Mg2Cu (Fddd, no. 70) / isotropic Eliashberg theory in r2SCAN / Tc from the isotropic Eliashberg equations using r2SCAN with any SOC correction applied: 0.0 K
Sc4GeS3 (Cmmm, no. 65), spin-orbit: if heavy / isotropic Eliashberg theory in r2SCAN / Tc from the isotropic Eliashberg equations using r2SCAN with any SOC correction applied: 0.1 K